First-principles data

| Crystal | Symmetry | Theory | Electron-phonon coupling λ |
|---|---|---|---|
| TiCrAs | P-62m | linear response in PBEsol | 0.27 |